[GGA-PBEsol] Mo-Cr compound MoCr8, film with its surfaces parallel to the (101) planes, approx. thickness: 8 Å, orientation: {310} (parent cubic basis), substitution: W for outermost Cr: average nearest-neighbour interatomic distance = 2.411 Å, thickness t measured between outermost atomic centres = 7.252 Å, minimum distance d_min from a substitution site to any atom in the rest of the slab = 2.391 Å
[rMS-RPBEl] In2Sb4O8BrCl (I4/mmm): orientationally averaged effective hole mass (harmonic average) = 0.730 m0, median optical transition energy E_med = 5.842 eV
[PET-OMat-S+D3(BJ) (machine-learned potential)] Cs2SnHgBr6 (cesium tin mercury bromide) (Fm-3m), neutral Cs monovacancy (VCs), 40-atom supercell, referenced to the pure elements: defect formation enthalpy ΔHf = 3.89 eV
[optB88-vdW] Nb2V2C3 (niobium vanadium carbide) (R3m), N on the C site (N_C) (site 1 of 3), on 1 of 12 sublattice sites: DOS near EF (about ±0.4 eV) = 0.583 states/eV per atom
[r²SCAN+D3(BJ)] PoSbI (C2/m), Te on the I site (TeI), on 1 of 12 sublattice sites: substitution energy = 1.41 eV
[HSEsol+SOC] Zr-Pt-Ga-Bi compound Zr2Pt2GaBi (I-42d), (110) surface, 8.9 Å thick film (remark: doubtful: the gap is so narrow that the bands may be crossed or inverted): computed minimum direct band gap = 0.197 eV
[EAM (force field)] Fe-Co compound Fe6Co (I4/mmm): lowest q = 0 optical phonon frequency ν_opt (minus sign if imaginary) = 123.9 cm^-1
[r²SCAN] Y4GeBiTe2 (P2/m): ρ = 6.348 g/cm3, average nearest-neighbour interatomic distance = 2.996 Å, unit-cell parameter a = 7.553 Å, unit-cell edge length b = 4.331 Å, c lattice constant = 7.559 Å, ∠(a, c) of the conventional cell = 109.2 degrees
[DFT-LDA] Y-Ga-Al compound YGa5Al (P4/mmm), neutral antisite Ga on the Y sublattice (GaY), 28-atom supercell, referenced to the pure elements (remark: doubtful: it includes the strain energy of another functional's geometry): defect formation enthalpy ΔHf = 2.67 eV
[HLE16] scheelite SrWO4, (101) surface, 9.8 Å thick film: electron affinity = 2.89 eV
[HISS] SrCaNiZn (R3m): DOS near EF (about ±0.2 eV) = 0.495 states/eV per atom
[DD-r²SCANH] Li5NbO5 (lithium niobium oxide) (C2/c): computed width of the largest electronic gap close to EF = 7.119 eV, computed electronic gap between occupied and empty levels = 7.119 eV
[r²SCAN+D3(BJ)] SrZnIn2Sn (I4mm), (100) surface, 9.5 Å film: DOS near EF (about ±0.2 eV) = 0.451 states/eV per atom
[GGA-PBEsol] Ca-Pd-Pt-Au compound CaPdPtAu4 (I-4m2): E_form = -0.39 eV per atom
[GGA-PBEsol] Pd-Ni-Ag-In compound Pd2Ni2AgIn5 (P3m1), (11-20) surface, 6.6 Å thick film: workfunction = 4.48 eV
[r²SCAN+D3(BJ)-ATM] ZrTa2NbN4 (zirconium tantalum niobium nitride) (P-6m2), neutral H interstitial (H_i), 32-atom supercell, referenced to the pure elements: defect formation enthalpy ΔHf = 0.60 eV
[r²SCAN] Co3Ga2Ge (Cmmm), As substituting for Ge, 1 in 4: DOS near EF (about ±0.4 eV) = 0.357 states/eV per atom, spin polarization near EF = 18.29 %, net μ_spin per cell = 8.232 Bohr magnetons, largest atomic spin magnetic moment = 0.776 Bohr magnetons
[PET-OMAD-S (machine-learned potential)] orthorhombic PtSi, (001) surface, 11.8 Å thick film: γ_surf = 1.69 J/m^2
[HSE06+D3(BJ)] InSbO3 (R-3), sheet, 2 layers: electron affinity = 1.89 eV
[HSE] BaSr2MgSi2O8 (P-3m1): unit-cell parameter a = 5.502 Å, c lattice constant = 7.009 Å
[BEEF-vdW] Zr-Rh-Ni compound Zr2RhNi6 (C2/m), (001) surface, 6.0 Å thick film: workfunction = 4.99 eV
[PBEsol+DMFT] Ba2LaFeO6 (barium lanthanum iron oxide) (Fm-3m) (remark: not the ground state): maximum PM-phase persistent d-shell moment = 2.954 Bohr magnetons, largest instantaneous d-shell magnetic moment = 3.208 Bohr magnetons
[DFT-LDA] Zr3Ir (C2), Cu substituting for Ir, 1 in 8: DOS near EF (about ±0.4 eV) = 1.170 states/eV per atom
[r²SCAN] Y6LaSbO12 (R-3): ρ = 5.285 g/cm3, average nearest-neighbour interatomic distance = 2.249 Å, unit-cell parameter a = 9.572 Å, c lattice constant = 11.71 Å, average distance d_avg from Sb to the 6 nearest atoms = 2.313 Å, average distance d_avg from La to the 6 nearest atoms = 2.358 Å